crystal  system  method  mean Co-C bond length [Å]  shortest intermolecular C-H contact [Å]  shortest intermolecular Si-H contact [Å]  shortest intermolecular H-H contact [Å]  shortest intermolecular Co-C contact [Å]
solid Co(C15H21Si) (C15H21Si has SMILES CC1=C(C)C(C[Si](C)(C)c2ccc[cH-]2)=C1C)  molecular crystal, SG P-1, 4 f.u./primitive cell  rev-vdW-DF2  2.017  2.57  3.04  2.12  4.27